First-principles data

formula	space group	system	functional	remark	result
Ir(NH3)4(H2O)2³⁺ (aq)	-	octahedral, spin multiplicity 1	B3LYP-D4/C-PCM with no outer waters	-	maximum harmonic vibrational wavenumber 3781 1/cm
gas-phase ion-pair formation e⁻ + SiH(NMe2)2 → SiH(NMe2)⁺ + NMe2⁻ + e⁻	-	-	r2SCAN-D4//ωB97X-D3(BJ)	not checked against measurements	thermochemical threshold E_th(0 K) 9.65 eV
amorphous SiO2 with 4.1 OH per nm²	-	etch step (*O)3Si(OH) + HF(g) + HF(g) → (*O)3SiF + HF(g) + H2O(g) (HF replacing OH, with a second HF as the proton's relay), at a site where one Si atom starts bonded to O at 1.59, O at 1.61, O at 1.64, O at 1.65 Å, 1.45 nm² cell	r2SCAN+rVV10	one patch of a glass that a learned potential made; one site of one small amorphous model; the surface is metastable, as it has a lower form	new Si–F bond length in the product 1.57 Å
N on Se's site in free-standing monolayer GeSe (puckered)	-	-	r2SCAN+rVV10	such values missed their lab check	ε(0/−) − E_v 0.42 eV; E_c − ε(0/−) 1.19 eV; (0/-1) charge transition level relative to the vacuum level -4.57 eV
one Br atom filling a monovacancy 3.0 Å beneath the Ru(10-10) surface	-	-	rev-vdW-DF2	-	vertical offset of Br above the highest atoms of the clean substrate -3.26 Å; off-site displacement of Br 0.26 Å; shortest Br–Ru distance 2.57 Å; net charge on bromine (Bader partitioning) -0.19 e; maximum host-atom displacement Δr_max 0.13 Å
third intermediate in the aqueous cleavage of the Si-C bond of Si(OH)F2-CH3 (a cluster model of a low-k organosilicate) by HF2⁻	-	3 further explicit waters, etchant at 1 mol/L, associative path; at this point: adduct	ωB97M-V/SMD//B3LYP-D4	-	Si(central)–C(leaving) Wiberg index 0.73; q_IAO(central Si) 1.89 e; IAO atomic charge on the departing C atom -0.93 e
amorphous fluorinated silicon oxide (SiOF) with 7 at.% fluorine (simulation cell Si36F8O68)	-	one Cl2 molecule	transition-state theory on r2SCAN on r2SCAN+rVV10 geometries	not checked against measurements; the glass is a bond-switching model; may hold only below about 10^4 Pa; uncertain by an order of magnitude or more; a real film may be far more permeable	dilute-gas permeability at 25 °C (log10 of the value in mol/(m s Pa), median of 5 cells) -40.4
cubic Cu	Fm-3m	1/2⟨110⟩ edge dislocation with an H interstitial, 1/2⟨110⟩(111) slip system, dislocation line along ⟨112⟩, one defect every 8.7 Å along the dislocation	r2SCAN on PBEsol geometries	this method missed its lab check	segregation energy to the dislocation, sign chosen so that positive means attraction 0.13 eV